Calculated properties

crystal  symmetry  method  result
AuI₃Li  P1̄, #2  r²SCAN+rVV10  energy above hull 63 meV/atom; cohesive energy 2.48 eV/atom; density 5.81 g/cm³; formation energy with spin-orbit coupling -0.502 eV/atom
CaMnO₂  R3̄m, #166  r²SCAN+U  distance to the next valence band of its spin 0.00 eV
MnNi2RhN  P4/mmm  DFT (r2SCAN)  magnetisation 0.081 T; spin polarisation at Fermi level -7 %
CS₄Sc₈  R3̄m, #166  DFT (r2SCAN)  width of hyperbolic range 0.00 eV; mean interband ε2 from 800 to 2500 nm 28